DFT results

r2SCAN+rVV10 with HSE06 band edges run on Ba2HfSe2S2 (I4/mmm), Cr on Hf's site, in the growth that favours it most (remark: further charges may be stable) finished: formation energy (EF = Eg/2) = 0.43 eV